Computed values

Compound & Symmetry & Case & Method & Remark & Highest Γ-point phonon frequency [cm^-1] \\
\hline
PbHfO3 & Pm-3m & on the lattice of PbTiO3 & SevenNet-0 (machine-learned potential) & without LO-TO splitting & 731 \\